First-principles data

* pristine surface of amorphous Al2O3, P atom (bonded to 3 H, and to Al of the surface) of intact adsorbed PH3, coverage 0.90 per nm²: PBEsol ΔSCF on r²SCAN+rVV10 geometries (remark: its lab check passed, but had no case like this; one small patch, and a learned potential made the glass) P 2p3/2 core-level binding energy (CLBE, from the surface's pre-adsorption vacuum level, aligned to one measured peak) 137.84 eV
* HfO2/SiO2 on Si(001), added P atom (bonded to 1 O at 1.63 Å and 2 Si at 2.31 Å; 0.4 Å into the Si from the Si/SiO2 interface at the channel's lower face) at a Si dangling bond (backed by two Si and one O) with P in place of the Si (charge 0; 0.4 Å into the Si from the Si/SiO2 interface at the channel's lower face) in a stack: r²SCAN ΔSCF on HSE06 geometries (remark: atoms' shifts narrowly missed their lab check; one small model of the interface) P 2p3/2 BE (vs. Si VBM, calibrated to one measured peak) 129.79 eV
* clean 4H-SiC(11-20) surface, P atom (in PH2; bonded to 2 H, and to C of the surface) of reacted PH3 (split into PH2 (on C) and H (on Si)), coverage 0.93 per nm²: PBEsol ΔSCF on r²SCAN+rVV10 geometries (remark: its lab check passed, but had no case like this; other products may be lower) P 2p3/2 core-level binding energy (CLBE, from the surface's pre-adsorption vacuum level, aligned to one measured peak) 136.51 eV
* uncovered (111) face of copper, P atom (bonded to 4 O) of intact adsorbed PO(OMe)3, coverage 1.14 per nm²: r²SCAN ΔSCF on r²SCAN+rVV10 geometries (remark: its lab check passed, but had no case like this; the hole is probably overscreened in this small cell) binding energy of the P 2p3/2 photoemission line (zero at the Fermi level, calibrated using one measured line) 134.86 eV